epsilon-InSe in P-6m2, no. 187, silver atom occupying an indium lattice site (Ag_In) (site 1 of 2), substitution level 1/16 / GAM / calculated HOMO-LUMO energy gap ΔE_HL: 0.021 eV
hexagonal Cu5Si in P-62m, no. 189, neutral silicon vacancy (V_Si), cell size N_atoms = 36 / GGA-PBEsol / DOS near E_F (about ±0.4 eV): 0.306 states/eV per atom
tetragonal Mn2Fe3Pt2Ni3 in P4mm, no. 99, (110)-oriented surface, 3.7 Å slab / GGA-PBEsol (remark: not the ground state; doubtful) / spin polarisation of the electronic states near the Fermi level: -41.55 %
tetragonal IrCo2Al3 in P4/mmm, no. 123 / HSE / DOS near E_F (about ±0.4 eV): 0.227 states/eV per atom / spin polarisation of the electronic states near the Fermi level: 17.32 % / largest local spin magnetic moment μ_spin: 0.832 μB
Ga2S2Te, iodine atom occupying a tellurium lattice site (I_Te) in a sheet, substitution level 1/12 / HSE (remark: doubtful: it includes the strain energy of another functional's geometry) / substitution energy: -0.26 eV
orthorhombic Y2AuZn3Ga4 in C222, no. 21, germanium atom occupying a gallium lattice site (Ge_Ga) (site 1 of 3), substitution level 1/12 / r²SCAN+SOC / DOS near E_F (about ±0.4 eV): 0.297 states/eV per atom
trigonal CdHgZnTe3 in P3m1, no. 156, (11-20)-oriented surface, 6.7 Å slab / r²SCAN / electron affinity: 3.78 eV
ScZrBi in I4/mmm, Ta substituting for Zr, 1 in 10 / HSEsol / DOS near E_F (about ±0.4 eV): 0.721 states/eV per atom
trigonal Sr3Si5 in P31m, no. 157, tin atom occupying a silicon lattice site (Sn_Si) (8-fold site), substitution level 1/15 / HSE / DOS near E_F (about ±0.4 eV): 0.258 states/eV per atom
In7P4As2Sb in Cm, neutral In vacancy (site 6 of 7), 42-atom cell, from the pure elements / DFT-LDA (remark: doubtful: it includes the strain energy of another functional's geometry) / formation energy E_f: 4.12 eV
rhombohedral ZnInAsSe in R3m, no. 160, (11-20)-oriented surface, 12.5 Å slab / HSE / mean nearest-neighbour distance: 2.493 Å / geometric slab thickness excluding atomic radii: 11.33 Å / shortest interatomic distance d_min: 2.436 Å
Ir3Al4 in C2/m / r²SCAN / DOS near E_F (about ±0.4 eV): 0.372 states/eV per atom